RuOCl2 in Immm by DFT (PBE) -> heat of formation -0.79 eV/atom
V3O4 in I41md, share: 10 by HSE06 with 10% exact exchange -> HSE06 bandgap (10% HF exchange) 0.71 eV
Se₄Tl₃V in I4̄3m by DFT (PBE) -> heat of formation -0.56 eV/atom
Co₃Mn₂Y in P6/mmm by DFT (r2SCAN) -> maximum on-site magnetic moment 3.35 μ_B, Js 1.44 T, absolute DOS spin polarization at EF 52 %, magnetic energy difference ΔE = E_other − EFM (lowest-energy other order) 96 meV per magnetic atom